First-principles data

P6/mmm YSi2(10-11) on P-4m2 InGaSb2(100) [zincblende (110)] | r2SCAN+rVV10 with HSE06 band edges (remark: this method failed a lab check: a barrier's change between two metals on one substrate) | Schottky barrier to the conduction band 0.05 eV | Schottky barrier to the valence band 0.07 eV
monolayer MoSi2N4 on PtTe2 | r2SCAN+rVV10 with HSE06 band edges (remark: this method failed a lab check: a barrier's change between two contacts, against spectra) | Schottky barrier to the conduction band 0.749 eV | Schottky barrier to the valence band 1.628 eV
hexagonal AlB2(0001)/orthorhombic YF3(010) | r2SCAN+rVV10 with HSE06 band edges (remark: this method failed a lab check: a barrier's change between two metals on one substrate) | Schottky barrier to the conduction band 5.50 eV | Schottky barrier to the valence band 4.81 eV
PtGe contact to Ga2AsP(110) | r2SCAN with HSE06 band edges (remark: this method failed a lab check: a barrier's change between two contacts on one III–V crystal; this method failed a lab check: a barrier's change between two nitrides or other such compounds on Si or Ge) | Schottky barrier to the conduction band 1.38 eV | Schottky barrier to the valence band 0.43 eV
SrSi contact to Si(110), with segregated Se | r2SCAN with HSE06 band edges (remark: this method failed its lab check) | Schottky barrier to the conduction band 0.41 eV | Schottky barrier to the valence band 0.71 eV
ScB12 contact to H-terminated diamond(001) | r2SCAN with HSE06 band edges (remark: this method failed its lab check) | Schottky barrier to the conduction band 4.92 eV | Schottky barrier to the valence band 0.37 eV
Pm-3n V3Sb(111) on P-3m1 Nd2O2S(0001) | r2SCAN+rVV10 with HSE06 band edges (remark: this method failed a lab check: a barrier's change between two metals on one substrate; 4f levels left out) | Schottky barrier to the conduction band 0.92 eV | Schottky barrier to the valence band 2.97 eV
Zr3In contact to InGaAs2(001) | r2SCAN with HSE06 band edges (remark: this method failed its lab check) | Schottky barrier to the conduction band -0.18 eV | Schottky barrier to the valence band 0.70 eV
TiB2 contact to InGaP2(001) | r2SCAN with HSE06 band edges (remark: this method failed a lab check: a barrier's change between two contacts on one III–V crystal; this method failed a lab check: a barrier's change between two nitrides or other such compounds on Si or Ge) | Schottky barrier to the conduction band 0.73 eV | Schottky barrier to the valence band 1.00 eV
selenium replacing silicon at the interface between NiSi(101) and Si(111), 1.95×10¹⁴/cm² | r2SCAN (remark: an idealized interface; this method failed its lab check) | electron Schottky barrier height 0.26 eV | barrier height for hole injection from the contact 0.52 eV
Fm-3m ThSe(100) on P4/nmm NaMgAs(001) | r2SCAN+rVV10 with HSE06 band edges (remark: this method failed a lab check: a barrier's change between two metals on one substrate) | Schottky barrier to the conduction band -0.33 eV | Schottky barrier to the valence band 2.09 eV
a-HfSiO4 in contact with Si | r2SCAN with hybrid band edges (remark: a learned potential made the glass; this method failed its lab check) | conduction-edge offset (HfSiO4 minus Si) 2.075 eV | valence-edge offset (barrier for holes from Si into HfSiO4) 4.368 eV